crystal	symmetry	case	functional	remark	ideal hydrostatic tensile strength (first peak of the true stress) [GPa]	engineering mean linear strain at the peak stress [%]
zinc monoxide (ZnO)	P6₃mc	wurtzite, under hydrostatic tensile stress	PBEsol	not checked against measurements; the crystal gives way abruptly	21.8	10